{"compound": "bare amorphous Al2O3", "system": "reaction HfCl4 → HfCl3* + Cl* at a full inhibitor layer of aniline (bound by aniline → C6H6N* + H*; 2.7 per nm²), less one molecule per cell,, 1.11 nm² cell", "method": "rev-vdW-DF2//r2SCAN+rVV10", "remark": "not checked against measurements; one patch of a glass that a learned potential made", "transition-state energy (relative to the separated reactants) [eV]": -0.58, "activation barrier (from the adsorbed state) [eV]": 0.96, "shift of the transition-state energy by the inhibitor (inhibited less uninhibited surface, each at its best site) [eV]": 1.69, "reaction energy (from the separated reactants to the adsorbed products) [eV]": -1.45}
{"compound": "bare (110) face of tungsten", "system": "reaction AlEt3 → C6H14Al* + H* (by C-H scission; AlEt3 = triethylaluminium) at a full inhibitor layer of butanethiol (bound by BuSH → C4H9S* + ½ H2; 6.1 per nm²), less one molecule per cell,, 1.48 nm² cell", "method": "r2SCAN+rVV10", "remark": "not checked against measurements; from a constrained structure, not a true saddle; the inhibitors move aside, over an unknown barrier; the reference layer relaxed to a lower form; the top may be a constrained point on the way into the layer", "transition-state energy (relative to the separated reactants) [eV]": 0.46, "shift of the transition-state energy by the inhibitor (inhibited less uninhibited surface, each at its best site) [eV]": 2.84}
{"compound": "bare (111) face of copper", "system": "reaction [C4H9O3P]H* + HfI4 → [C4H9O3P]HfI3* + HI at a full inhibitor layer of butylphosphonic acid (bound by BuPO3H2 → PC4H10O3* + ½ H2; 5.4 per nm²), 1.48 nm² cell", "method": "r2SCAN+rVV10", "remark": "not checked against measurements; from a constrained structure, not a true saddle", "transition-state energy (relative to the separated reactants) [eV]": 3.43, "activation barrier (from the adsorbed state) [eV]": 3.81}
{"compound": "bare Ru(0001)", "system": "reaction RuO4 → RuO4* (between the inhibitors) at a full inhibitor layer of 1-octanethiol (bound by OctSH → C8H17S* + ½ H2; 5.7 per nm²), 1.57 nm² cell", "method": "r2SCAN+rVV10", "remark": "not checked against measurements; the inhibitors move aside, over an unknown barrier; the top may be a constrained point on the way into the layer", "transition-state energy (relative to the separated reactants) [eV]": -0.18}
{"compound": "clean TiN(100)", "system": "reaction Ru(EtCp)(NC4H4) → C11H12NRu* + H* (by C-H scission, on the surface's metal atoms; Ru(EtCp)(NC4H4) = (ethylcyclopentadienyl)(pyrrolyl)ruthenium) at a full inhibitor layer of acetylacetone (enol) (bound by Hacac → C5H7O2* + ½ H2; 3.4 per nm²), 1.78 nm² cell", "method": "rev-vdW-DF2//r2SCAN+rVV10", "remark": "not checked against measurements; from a constrained structure, not a true saddle", "transition-state energy (relative to the separated reactants) [eV]": 4.53, "shift of the transition-state energy by the inhibitor (inhibited less uninhibited surface, each at its best site) [eV]": 4.82}
{"compound": "bare (110) face of molybdenum", "system": "reaction MoF6 → MoF4* + F* + F* at a full inhibitor layer of 3-hexyne (bound by hexyne → C6H9* + ½ H2; 3.3 per nm²), 1.54 nm² cell", "method": "rev-vdW-DF2//r2SCAN+rVV10", "remark": "not checked against measurements; the inhibitors move aside, over an unknown barrier; the top is only an upper limit; the top may be a constrained point on the way into the layer", "transition-state energy (relative to the separated reactants) [eV]": 0.24}
{"compound": "amorphous SiO2 with 4.1 OH per nm²", "system": "reaction [C8H18O3P]* + Mo(CO)6 → [C8H18O3P]Mo(CO)5* + CO at a full inhibitor layer of octylphosphonic acid (bound by OctPO3H2 + OH* → PC8H18O3* + H2O; 4.1 per nm²), less one molecule per cell,, 1.45 nm² cell", "method": "rev-vdW-DF2//r2SCAN+rVV10", "remark": "not checked against measurements; an unconfirmed saddle; one patch of a glass that a learned potential made; the reference layer relaxed to a lower form; the slab has a lower form", "transition-state energy (relative to the separated reactants) [eV]": 1.59, "activation barrier (from the adsorbed state) [eV]": 2.02}
{"compound": "amorphous HfO2 surface with an OH density of 6.7 nm⁻²", "system": "reaction O-H* + HfCp(OMe)3 → O-Hf(OMe)3* + CpH (HfCp(OMe)3 = (cyclopentadienyl)trimethoxohafnium) at a full inhibitor layer of aniline (bound by aniline + OH* → C6H6N* + H2O; 4.2 per nm²), less one molecule per cell,, 1.19 nm² cell", "method": "optB88-vdW//r2SCAN+rVV10", "remark": "not checked against measurements; a higher saddle may lie on the way; one patch of a glass that a learned potential made; the top may be a constrained point on the way into the layer", "transition-state energy (relative to the separated reactants) [eV]": -0.36, "activation barrier (from the adsorbed state) [eV]": 0.85, "shift of the transition-state energy by the inhibitor (inhibited less uninhibited surface, each at its best site) [eV]": 1.27}
{"compound": "amorphous WO3 surface bearing 4.1 OH groups per square nanometer, a model of the native oxide on W metal", "system": "reaction O-[C5H13O2Si]* + MoO2Cl2 → O-MoOCl2(O[C5H13O2Si])* at a full inhibitor layer of trimethoxy(propyl)silane (bound by Si(nPr)(OMe)3 + H* → SiC5H13O2* + CH4O; 2.0 per nm²), less one molecule per cell,, 1.46 nm² cell", "method": "optB88-vdW//r2SCAN+rVV10", "remark": "not checked against measurements; from a constrained structure, not a true saddle; one patch of a glass that a learned potential made", "transition-state energy (relative to the separated reactants) [eV]": 0.90, "activation barrier (from the adsorbed state) [eV]": 1.82}
{"compound": "bare (111) face of rhodium", "system": "reaction Ru(EtCp)2 → Ru(EtCp)* + EtCp* (Ru(EtCp)2 = bis(ethylcyclopentadienyl)ruthenium), 0.99 nm² cell", "method": "rev-vdW-DF2//r2SCAN+rVV10", "remark": "r2SCAN+rVV10 missed its lab check on barriers; a higher saddle may lie on the way; crowded by its periodic images; its electronic state is in doubt; r2SCAN+rVV10's magnetism here may be an artefact", "transition-state energy (relative to the separated reactants) [eV]": -2.09}
{"compound": "wz-CoO(0001) with 5.7 bridging OH nm⁻², as a model of the native oxide on cobalt", "system": "reaction O-[C6H11]* + HfCl4 → O-HfCl3* + [C6H11]Cl* at a full inhibitor layer of 3-hexyne (bound by hexyne + H* → C6H11*; 2.8 per nm²), less one molecule per cell,, 1.40 nm² cell", "method": "optB88-vdW//r2SCAN+rVV10", "remark": "not checked against measurements; an unconfirmed saddle; this method nearly closes the oxide's gap", "transition-state energy (relative to the separated reactants) [eV]": -0.12, "activation barrier (from the adsorbed state) [eV]": 2.80}
{"compound": "uncovered cubic TaN(100) in a distorted form", "system": "reaction Hf(NMe2)4 → C8H23HfN4* + H* (by C-H scission, on the surface's metal atoms; Hf(NMe2)4 = tetrakis(dimethylamido)hafnium) at a full inhibitor layer of ethanol (bound by EtOH → C2H5O* + ½ H2; 7.8 per nm²), less one molecule per cell,, 1.54 nm² cell", "method": "rev-vdW-DF2//r2SCAN+rVV10", "remark": "not checked against measurements; its electronic state is in doubt; the ideal slab's distortion is peculiar to this cell", "transition-state energy (relative to the separated reactants) [eV]": 1.93, "activation barrier (from the adsorbed state) [eV]": 2.51, "shift of the transition-state energy by the inhibitor (inhibited less uninhibited surface, each at its best site) [eV]": 4.76}
{"compound": "a-Si3N4 surface bearing 4.3 NH2 groups and 4.3 NH groups per nm²", "system": "reaction N-H* + Hf(NMe2)4 → N-Hf(NMe2)3* + HNMe2 (Hf(NMe2)4 = tetrakis(dimethylamido)hafnium) at a full inhibitor layer of benzoic acid (bound by PhCOOH + NH2* → C7H5O2* + NH3; 4.3 per nm²), less one molecule per cell,, 1.16 nm² cell", "method": "r2SCAN+rVV10", "remark": "not checked against measurements; a higher saddle may lie on the way; its edge-sharing tetrahedra may be unusually reactive; one patch of a glass that a learned potential made; the slab has a lower form", "transition-state energy (relative to the separated reactants) [eV]": 2.89, "activation barrier (from the adsorbed state) [eV]": 3.61, "shift of the transition-state energy by the inhibitor (inhibited less uninhibited surface, each at its best site) [eV]": 3.80}